Compound & Space group & System & Functional & Maximum PF/τ at 300 K [×10¹⁰ W/(m K² s)] & Maximum PF/τ at 600 K [×10¹⁰ W/(m K² s)] & Maximum PF/τ at 900 K [×10¹⁰ W/(m K² s)] \\
\hline
TiAg2TeO6 & R3 & electrons in the conduction band & HSE06 with spin–orbit coupling & 3.5 & 11 & 20 \\